First-principles data

We ran MACE-MPA-0+D3(BJ) (machine-learned potential) on ordered In₀.₂Ga₀.₆Al₀.₂As₀.₆Sb₀.₄ in Cm, No. 8 and found that its formation energy is -0.19 eV/atom.
When Zn2Pt16Si9 in Cm (middle pair) is calculated with HSE06, the density of states within about 0.4 eV of the Fermi level is 0.186 states/eV per atom.
When a (010) surface slab of InAuZrTe₃ (thickness ≈ 8 Å, indices referred to the ordered cell, Tl substituted for the outermost In) is calculated with HSE12s, the density of states within about 0.2 eV of the Fermi level is 0.065 states/eV per atom.
We ran rMGGAC on PbGeSn2Se3Te in Amm2 and found that its calculated band gap is 0.61 eV.